DFT results

α-tin monoxide, vacancy on the O sublattice neighboring F replacing O | HSE06 hybrid DFT | net magnetic moment of the defect with charge +3: 0 Bohr magnetons | net magnetic moment of the defect with charge +1: 0 Bohr magnetons
wurtzite zinc oxide [P6<sub>3</sub>mc], H in an interstitial position neighboring H in an interstitial position | HSE06 hybrid DFT | net magnetic moment of the defect with charge +2: 0 Bohr magnetons | net magnetic moment of the defect with charge 0: 0 Bohr magnetons
2H-molybdenum disulphide [P6<sub>3</sub>/mmc], Ti replacing Mo neighboring P replacing S | HSE06 hybrid DFT (remark: P_S–Ti_Mo(-3) may not be converged) | net magnetic moment of the defect with charge -3: 0 Bohr magnetons
wurtzite gallium nitride, vacancy on the N sublattice neighboring Mg replacing Ga | HSE06 hybrid DFT | net magnetic moment of the defect with charge +2: 0 Bohr magnetons | net magnetic moment of the defect with charge 0: 0 Bohr magnetons
monoclinic hafnia, F in an interstitial position neighboring Y replacing Hf | HSE06 hybrid DFT (remark: the host may rearrange around Y_Hf–F_i(-1); Y_Hf–F_i can rearrange into a lower defect) | net magnetic moment of the defect with charge -1: 1 Bohr magnetons
monoclinic zirconium dioxide [P2<sub>1</sub>/c], Si replacing Zr neighboring Cl replacing O | HSE06 hybrid DFT (remark: the host may rearrange around Cl_O–Si_Zr(+3)) | net magnetic moment of the defect with charge +3: 0 Bohr magnetons
hafnon (hafnium silicate), H in an interstitial position neighboring P replacing Si | HSE06 hybrid DFT (remark: some electrons of P_Si–H_i(-4) may be the host's own) | net magnetic moment of the defect with charge -4: 0 Bohr magnetons
4H-silicon carbide [P6<sub>3</sub>mc], Be replacing Si neighboring Al replacing Si | HSE06 hybrid DFT (remark: another spin is within 0.1 eV) | net magnetic moment of the defect with charge 0: 1 Bohr magnetons | net magnetic moment of the defect with charge -1: 2 Bohr magnetons
α-aluminum oxide, Si replacing Al neighboring N replacing O | HSE06 hybrid DFT | net magnetic moment of the defect with charge +3: 1 Bohr magnetons | net magnetic moment of the defect with charge +1: 1 Bohr magnetons | net magnetic moment of the defect with charge 0: 0 Bohr magnetons | net magnetic moment of the defect with charge -2: 0 Bohr magnetons
β-gallium(III) oxide [C2/m], Mg replacing Ga neighboring C replacing O | HSE06 hybrid DFT (remark: the host may rearrange around C_O–Mg_Ga(+1)) | net magnetic moment of the defect with charge +1: 0 Bohr magnetons
rutile germania [P4<sub>2</sub>/mnm], vacancy on the Ge sublattice neighboring Si replacing Ge | HSE06 hybrid DFT (remark: Si_Ge–v_Ge can rearrange into a lower defect) | net magnetic moment of the defect with charge -2: 2 Bohr magnetons | net magnetic moment of the defect with charge -3: 1 Bohr magnetons
α-quartz silica [P3<sub>2</sub>21], Na in an interstitial position neighboring Al replacing Si | HSE06 hybrid DFT | net magnetic moment of the defect with charge +1: 1 Bohr magnetons | net magnetic moment of the defect with charge 0: 0 Bohr magnetons
hexagonal lanthana [P-3m1], Si replacing La neighboring N replacing O | HSE06 hybrid DFT (remark: N_O–Si_La(+6) may not be converged) | net magnetic moment of the defect with charge +6: 0 Bohr magnetons
beta-silicon nitride, H in an interstitial position neighboring a vacancy on the N sublattice | HSE06 hybrid DFT (remark: the host may rearrange around v_N–H_i(0)) | net magnetic moment of the defect with charge 0: 0 Bohr magnetons
zincblende gallium arsenide, Si replacing As neighboring Se replacing As | HSE06 hybrid DFT | net magnetic moment of the defect with charge 0: 0 Bohr magnetons
monoclinic ordered Hf<sub>0.5</sub>Zr<sub>0.5</sub>O<sub>2</sub> [Pc], Y replacing Hf neighboring Sr replacing Hf, an ordered alloy | HSE06 hybrid DFT (remark: the host may rearrange around Sr_Hf–Y_Hf(+2); another spin is within 0.1 eV) | net magnetic moment of the defect with charge +2: 3 Bohr magnetons
c-boron nitride, vacancy on the N sublattice neighboring C replacing B | HSE06 hybrid DFT (remark: C_B–v_N(-2) can rearrange into a lower defect; the host may rearrange around C_B–v_N(-2); C_B–v_N can rearrange into a lower defect) | net magnetic moment of the defect with charge -2: 0 Bohr magnetons
wurtzite aluminum nitride, Ca replacing Al neighboring C replacing N | HSE06 hybrid DFT | net magnetic moment of the defect with charge 0: 0 Bohr magnetons | net magnetic moment of the defect with charge -1: 1 Bohr magnetons | net magnetic moment of the defect with charge -2: 0 Bohr magnetons
zircon (ZrSiO<sub>4</sub>), vacancy on the Si sublattice neighboring P replacing Si | HSE06 hybrid DFT (remark: the host may rearrange around P_Si–v_Si(+3); P_Si–v_Si(+3) has rearranged away from the named sites; P_Si–v_Si can rearrange into a lower defect; a lower state of P_Si–v_Si(+3) may be missing) | net magnetic moment of the defect with charge +3: 4 Bohr magnetons
bixbyite In2O3 [Ia-3], C on O's site next to W on In's site | HSE06 hybrid DFT (remark: C_O–W_In(+7) has rearranged away from the named sites; the host may rearrange around C_O–W_In(+7); C_O–W_In(+7) may not be converged; a level of C_O–W_In may be missing) | net magnetic moment of the defect with charge +7: 0 Bohr magnetons
cubic BAs [F-43m], vacancy of As next to interstitial H | HSE06 hybrid DFT (remark: v_As–H_i(-1) can rearrange into a lower defect; v_As–H_i can rearrange into a lower defect) | net magnetic moment of the defect with charge -1: 1 Bohr magnetons
diamond (carbon), H in an interstitial position neighboring P on a lattice site | HSE06 hybrid DFT (remark: P_C–H_i(+2) is lower with its parts further apart) | net magnetic moment of the defect with charge +2: 0 Bohr magnetons
zincblende Si<sub>0.5</sub>Ge<sub>0.5</sub> [F-43m], vacancy on the Ge sublattice neighboring Sn replacing Ge, an ordered alloy | HSE06 hybrid DFT (remark: Sn_Ge–v_Ge(-1) can rearrange into a lower defect) | net magnetic moment of the defect with charge -1: 1 Bohr magnetons